When the band of the Si-O stretch of OH bonded to Si (mixed with the bend of OH bonded to Si; motion of the slab's own bonds; 6 modes per cell) at the reacting site before the step O-H* + SiMe3(NMe2) → O-SiMe3* + HNMe2 on hydroxylated (101) face of α-cristobalite SiO2 with 4.9 OH nm⁻² present as single silanols (A_cell = 1.6 nm²) is calculated with HSE06-D3(BJ), the mean length of the bonds involved in the stretch is 1.627 angstrom.